Simulation summary

formula, space group, system, theory, remark, result
CsCl-type PdIn, -, relaxed using the r2SCAN functional, r²SCAN + SOC + Boltzmann transport with a constant relaxation time, the same calculation in r2SCAN missed its lab check on Hall coefficients for a constant mean free path, ordinary low-field Hall coefficient R_H at 295 K (negative for electrons) 0.470 ×10⁻¹⁰ m³/C
gas-phase bond fission of GaF3(CO) yielding GaF2(CO) + F, -, -, PBE0-D3(BJ)//ωB97X-D3(BJ), not checked against measurements, 0 K bond dissociation energy 5.25 eV
gas-phase dissociation AlMe(SH)⁻ → Al(SH)⁻ + CH3, -, -, ωB97M-V//ωB97X-D3(BJ), not checked against measurements, dissociation energy at 0 K 2.91 eV
an isolated pair of neutral Sb and Xe atoms, -, "lowest electronic state found, spin-unrestricted", scalar-relativistic r²SCAN, -, mean-square total spin ⟨S²⟩ at a distance of 2.4 Å 0.76; mean-square total spin ⟨S²⟩ at a distance of 2.6 Å 0.76; mean-square total spin ⟨S²⟩ at a distance of 2.8 Å 3.75; mean-square total spin ⟨S²⟩ at a distance of 3 Å 3.75; mean-square total spin ⟨S²⟩ at a distance of 3.25 Å 3.75; mean-square total spin ⟨S²⟩ at a distance of 3.5 Å 3.75
amorphous In-Ga-Zn oxide (In:Ga:Zn = 1:3:2), -, "O atom (of a hydroxyl; neighbours Zn at 2.13 Å (which has 4 O), In at 2.24 Å (5 O), In at 2.31 Å (5 O); H at 0.974 Å; 0.97 Å from the defect) at interstitial H (charge -1; as a hydroxyl; nearest metals Zn at 2.6 Å, In at 2.6 Å, In at 2.7 Å, Ga at 3.0 Å and Ga at 3.1 Å)", LAK on r²SCAN geometries, "such values missed their lab check; a learned potential made the glass; metals trap two of the electrons, and in HSE06 such forms are almost never as stable as charge +1", ¹⁷O quadrupolar coupling constant C_Q -6.00 MHz; η_Q 0.14
the product complex of the gas-phase ligand exchange Rh(hfac)(CO)2 + Al(CH3)3 → Rh(CH3)(CO)2 + Al(hfac)(CH3)2, -, singlet; hfac: hexafluoroacetylacetonate, ωB97M-V//ωB97X-D3(BJ), not checked against measurements, ΔH_298 with respect to the isolated reactants -158.4 kJ/mol
a-Si2N2O, -, one N2 molecule, r²SCAN on r²SCAN+rVV10 geometries, "not checked against measurements; a learned potential made the glass; for the intact gas, which may also react with the glass", "solution energy at the most stable site (relative to the free gas, negative if bound, median of 5 cells) 0.59 eV"
"Al(CH2CHCH2)(CH3)2(a) → Al(CH2CHCH2)(CH3)(a) + CH3(a), CoAl(110), Al/Co termination", -, -, RPBE//rev-vdW-DF2, the path may not begin at the reactant's pose, "transition-state level on the energy profile, with the gas-phase reactant as zero -0.72 eV"
reaction TaCp(CO)4(g) + 5/3 [AlH(CH3)2]3(g) → Al3Ta(s) + 2 Al(CH3)3(g) + CpH(g) + 4 CO(g) + 4 CH4(g), -, -, CCSD(T) with measured sublimation enthalpies and rev-vdW-DF2's formation energy of the solid, -, heat of reaction at 298 K (ΔH) 0.84 eV
interstitial F in amorphous In-Ga-Zn oxide (In:Ga:Zn = 2:2:1), -, "at a site where it rests at charge -1 as a fluoride ion, with F bonded to In at 2.13 Å, In at 2.16 Å, Fermi level at the conduction band minimum, against ½F2", HSE06 (relaxed in HSE06), a learned potential made the glass; not checked against measurements; one site in one model, ΔE_f (charge -1) -2.99 eV
interstitial O in amorphous In-Ga-Zn oxide (In:Ga:Zn = 4:2:3), -, "at a site where it rests at charge 0 as a peroxide ion, with O bonded to In at 2.12 Å, In at 2.20 Å, In at 2.55 Å, and O bonded to Zn at 1.94 Å, In at 2.18 Å, Ga at 2.23 Å, Fermi level at the conduction band minimum, against ½O2", DD-PBE0, "a learned potential made the glass; not checked against measurements, and a related check on crystals missed; one site in one model", ΔE_f (charge 0) 0.86 eV
"hydroxylated α-Al2O3(0001), with 15.3 bridging OH per nm²", -, "C atom (in C8H11O2Si; bonded to H and 2 C; one of 5 alike) of the adsorbed product of the step O-H* + SiPh(OMe)3 → O-SiPh(OMe)2* + MeOH, coverage 0.73 per nm²", HSE06 ΔSCF on r²SCAN+rVV10 geometries, not checked against measurements; the product may have lower forms, "core-level C 1s binding-energy shift (relative to C bonded to H and 2 C in gaseous SiPh(OMe)3, 1.39 and 1.40 Å from its heavy neighbours) -0.71 eV"
lone Mn adatom on the Ru(0001)-(1×1)-H surface with H at the fcc sites, -, -, r²SCAN+rVV10, -, shortest distance to an H atom at the most stable adsorption site 1.95 Å; height above the topmost atom of the clean surface at the most stable adsorption site 1.05 Å; atoms-in-molecules (AIM) charge at the lowest-energy site 0.84 e; unsigned Hirshfeld spin moment of the adatom in its ground-state adsorption site 4.42 Bohr magnetons
"antipolar orthorhombic (Pbca) Hf0.5Zr0.5O2 with Al on 6.25% of the cation sites, Ga on 6.25% of the cation sites and compensating vacancies on 3.12% of the O sites", -, "stress-free, one quasi-random Hf14Zr14Al2Ga2O62 cell", HSE06 on r²SCAN+rVV10 geometries, not checked against measurements, theoretical band gap (counting any defect levels) 5.45 eV
pristine Mo(110), -, "C atom (in C12H11Mo; bonded to 2 C and Mo, and to 2 Mo of the surface) of reacted Mo(C6H6)2 (split into C12H11Mo (on Mo) and H (on Mo)), areal coverage of 0.89 per square nanometer", PBEsol ΔSCF on r²SCAN+rVV10 geometries, not checked against measurements; other products may be lower, "core-level C 1s binding-energy shift (relative to C bonded to H, 2 C and Mo in gaseous Mo(C6H6)2, after adding the adsorbate-free surface's work function) -0.96 eV"
gaseous GeMe2(NMe2)⁺, -, cation of: (dimethylamido)dimethylgermanium, ωB97M-V//ωB97X-D3(BJ), -, GS spin multiplicity 1
self-trapped holes (a peroxide at charge +2) in amorphous In2O3, -, "on atoms within a few Å of an O site at the top of the valence band, originally bonded to In at 2.14 Å, In at 2.21 Å, In at 2.31 Å, In at 2.31 Å", HISS, "a learned potential made the glass; not checked against measurements, and a related check on crystals missed; a single hole may be bound too weakly; one site in one model", (+2/+1) defect level below the bottom of the conduction band 1.33 eV; (+1/0) defect level below the bottom of the conduction band 1.68 eV; (+2/+1) defect level above the top of the valence band 1.53 eV; (+1/0) defect level above the top of the valence band 1.18 eV
Si dangling bond with two C back-bonds and one N back-bond near the nitridated SiO2/4H-SiC(11-20) interface, -, "0.6 Å into the 4H-SiC from interface 1, total charge 0, reaction: Si-H + H2O → Si-OH + H2", HISS, one path at one site in one model; not checked against measurements, relative energy of the initial configuration (zero: neutral passivated defect alone + gaseous H2O) 0.43 eV; transition-state energy relative to the isolated neutral passivated site and gas-phase H2O 1.71 eV; final-state energy minus the summed energies of the separate neutral passivated site and gas-phase H2O molecule 0.09 eV
gaseous Fe(CO)2(NO)⁻, -, "singlet, anion of: dicarbonyl(nitrosyl)iron", r²SCAN-D4//ωB97X-D3(BJ), "the triplet is spin-contaminated, so the true gap may differ much; a ground state's spin is unsure", electronic energy of the triplet state with respect to the singlet state -0.06 eV
hexagonal osmium, #194, H–vacancy complex, r2SCAN meta-GGA, not checked against measurements, log₁₀ c_v for 50% H trapping at 100 °C (c_v in vacancies per host atom) -13.0; log₁₀ c_v for 50% H trapping at 400 °C (c_v in vacancies per host atom) -7.3; log₁₀ c_v for 50% H trapping at 800 °C (c_v in vacancies per host atom) -4.7
a-InGaZnO4 (cooling rate 3 K/ps), -, "O atom (bonded to 1 In and 2 Ga; 3.94 Å from the defect) at interstitial H (charge -1; as a hydroxyl; nearest metals Ga at 2.4 Å, In at 2.5 Å, In at 2.8 Å, In at 3.2 Å and Zn at 3.3 Å)", HSE06 on r²SCAN geometries, "such values missed their lab check; a learned potential made the glass; it may ionize in a larger cell; metals trap two of the electrons, and in HSE06 such forms are almost never as stable as charge +1; includes a lasting rearrangement of the glass", ¹⁷O quadrupolar coupling constant C_Q 2.09 MHz
Si28B6P4O75 model of BPSG with three B and two P for every 14 Si, -, "reaction Si-O + H2O → Si-OH + H-O of one molecule with one Si-O bond, one typical bond, r = 1.64 Å, θ(Si–O–Si) = 128°, nearest neighbors of attacked Si: 4 O, of leaving O: 2 Si", rev-vdW-DF2 on r²SCAN+rVV10 geometries, not checked against measurements; the glass is a bond-switching model, pre-reaction complex (PRC) formation energy from the free gas molecule and the empty glass host -0.46 eV
orthorhombic Pca2_1 ZrO2 with Y and Ce on 6.25% and 3.12% of the cation sites and compensating V_O on 1.56% of the O sites, -, "zero external stress, one Zr29Y2CeO63 SQS supercell, one domain, index 1 for the long axis and 3 for the polar axis, pointing along P relative to fluorite", DFT-LDA, not checked against measurements, elastic stiffness constant C44 77 GPa; elastic stiffness constant C55 79 GPa; elastic stiffness constant C66 108 GPa
CuAl2, I4/mcm, "(211) surface, outer planes as cut: Al/Al/Al/Al at depths of 0.0/0.3/0.4/0.7 Å, axes: 6.0 × 6.0 × 4.9 Å", rev-vdW-DF2, not checked against measurements, surface energy (at mid-range chemical potentials) 1.17 J/m2; surface energy (Al-poor limit) 1.19 J/m2; surface energy (Al-rich limit) 1.15 J/m2
cubic cobalt monosilicide, #198, "free-standing [100] nanowire (d = 1.08 nm), wire stoichiometry Co19Si19, 38 atoms in the 1D unit cell", RPBE on rescaled r²SCAN geometries, functionals differ widely on its moments, maximum atomic magnetic moment 0.83 Bohr magnetons; minimum atomic magnetic moment m_min (negative when opposite to the largest moment) -0.09 Bohr magnetons; Σμ_i over all atoms in the 38-atom cell 4.96 Bohr magnetons
amorphous Ga-Zn-O with Ga:Zn = 1:1, -, "O atom (bonded to 4 Zn at 1.90 to 2.01 Å), quenched sample no. 1, free of defects", r²SCAN with semicore states, such values missed their lab check; a learned potential made the glass, ¹⁷O quadrupolar coupling constant C_Q -1.42 MHz
monoclinic hafnia, -, "Rh atom occupying a Hf lattice site, M_tot = 2 μ_B at q = +1, M_tot = 1 μ_B at q = 0", DD-r²SCAN, the spin is unsure; the host also self-traps holes; such values missed their lab check, "vertical transition energy for radiative hole capture, initial charge state 0 0.47 eV; vertical valence-band-to-defect transition energy, initial charge +1 2.14 eV"
formation of MoO(NH)* and OH* from MoO(NH)(OH)* on the Mo/N-terminated (001) facet of β-phase Mo2N, -, -, rev-vdW-DF2, this method puts whole depositions too far uphill, "surface reaction energy ΔE, each adsorbate in its own cell -0.04 eV"
Nb_Al in the Mo(110)/a-Al2O3/Mo(110) stack with 6.2 excess O per nm², -, "interface 1, 2.1 Å from the electrode's outer plane, site bound to 5 O, 8.9×10¹³ /cm²", DFT (PBEsol), one site in one model; only its sign was checked against measurements, shift in electron barrier height (positive if the EWF increases) 0.07 eV
wurtzite GaN alloyed with B at 16.7% of the cation sites, -, "(0001) film, biaxial strain ε = 0%, one Ga40B8N48 quasirandom cell, no domain walls", DFT-LDA, not checked against measurements, elastic stiffness constant C11 409 GPa; elastic stiffness constant C12 147 GPa; elastic stiffness constant C13 119 GPa; elastic stiffness constant C33 305 GPa; elastic stiffness constant C44 111 GPa
"2D SnTe (monolayer, SnS prototype)", -, "-1% biaxial strain, nonpolar reference structure in the polar cell", DFT (PBEsol), not checked against measurements; it has no polar well, total energy with respect to the polar structure 0.00 meV per 4-atom cell
aqueous-phase [Ge(C6H4O2)2(H2O)2], -, "octahedral, singlet, ligand bound by 4 phenolic O; ligand, in any protonation state: catecholate", ωB97M-V/SMD//B3LYP-D4 with no outer waters, -, intrinsic atomic orbital (IAO) charge of the Ge atom 1.69 e; mean intrinsic atomic orbital charge per catecholate ligand -1.08 e; average intrinsic atomic orbital (IAO) charge per coordinated water molecule 0.24 e; most positive IAO partial charge among the hydrogen atoms 0.451 e